With LAK on r2SCAN geometries, we obtain for an O atom (of a hydroxyl; neighbours Ga at 1.84 Å (which has 5 O), Zn at 2.00 Å (5 O); H at 0.995 Å; 1.0 Å from the defect) at interstitial H (charge -1; as a hydroxyl; nearest metals Zn at 2.3 Å, Ga at 2.5 Å, Zn at 2.8 Å, Ga at 2.9 Å and Ga at 3.2 Å) in InGaZnO4 (amorphous) (remark: such values missed their lab check; a learned potential made the glass; it may ionize in a larger cell; metals trap two of the electrons, and in HSE06 such forms are almost never as stable as charge +1; includes a lasting rearrangement of the glass) a C_Q(¹⁷O) of 5.64 MHz and an EFG asymmetry parameter η of 0.75.
With r2SCAN+rVV10, we obtain for the etch step (*O)2SiF2 + HF(g) → (*O)SiF3 + *OH (HF breaking the Si-O back bond, with a neighbouring group of the surface as the proton's relay) on SiO2(0001) (α-quartz) with a surface hydroxyl density of 9.7 nm⁻² in the form of geminal silanols (periodic surface cell, 1.44 nm² in area) (remark: the saddle covers only a later part of the step) an atomic charge of the reacting Si atom at the transition state from Bader analysis of 3.39 e and an atomic charge of the reacting F atom at the transition state from Bader analysis of -0.85 e.